Crystal & Space group & Case & Theory & Remark & me* [m_e] \\
\hline
CdZnGa4O8 & F-43m & under biaxial strain of -3.6% in the (110) plane & LDA & - & 0.23 \\
Li2NbBiO6 & R3 & +3% biaxial strain in the (0001) plane & PBEsol & - & 0.66 \\
SnGe2Si3N8 & C2 & - & r2SCAN & - & 0.32 \\
InScAl2Sb4 & Pmm2 & - & PBEsol & - & 0.58 \\
Ni2GeO4 & Fd-3m & - & r2SCAN & doubtful & 0.95 \\
RbO3Br & R3m & - & PBEsol & - & 0.73 \\
calcite-type strontium carbonate & - & uniaxial ε_[1-100] = +3%, ε⊥ = 0 & r2SCAN & - & 0.65 \\
KLi2F3 & Immm & pressure: 4.5 GPa & r²SCAN+D3(BJ) & - & 0.66 \\
CaMgCd2Cl8 & P2/m & +3.38% [010]/[100] shear strain & optB88-vdW & - & 0.45 \\
Ge8SSe7 & Pm & (001) in-plane biaxial strain of +3%, no out-of-plane cell relaxation & LAK & - & 0.28 \\
Sn3Se4S2 & - & two-dimensional crystal, +2% in-plane uniaxial strain perpendicular to the shortest lattice vector & r2SCAN & - & 0.35 \\
Be3CdS2Se2 & R3m & - & PBEsol & - & 0.38 \\
Cd4Si3GeN8 & P1 & - & PBEsol & - & 0.26 \\
InBN2 & R-3m & - & PBE & - & 1.01 \\
tin(II) oxide (SnO) & Pmn21 & uniaxial ε_[001] = +2%, ε⊥ = 0 & revPBE+D3(BJ) & doubtful: it relaxed to a cell whose proportions differ from the given one's by over 8% & 0.29 \\
KNbCl6 & F-43m & - & PBE+D3(BJ) & doubtful & 1.55 \\
Al2BN3 & P63mc & - & PBEsol & - & 0.50 \\
Na2Zn3Te4 & P-43m & - & LDA & - & 0.09 \\
In2Al3P2As3 & Imm2 & - & revPBE+D3(BJ) & - & 0.12 \\
AsB3O6 & C2 & uniaxial ε_[001] = +3%, ε⊥ = 0 & r2SCAN & - & 1.34 \\
SrCaHfSnO6 & F-43m & - & r2SCAN & - & 0.37 \\
WMo3S8 & - & two-dimensional crystal, uniaxial ε = +1.5% along the shortest lattice translation & r2SCAN & - & 0.39 \\
LiNiO6Cl & P312 & +2% biaxial strain in the (11-20) plane, other dimensions held & PBE & - & 2.74 \\
scandium orthoaluminate (ScAlO3) & R3m & - & PBEsol & - & 1.50 \\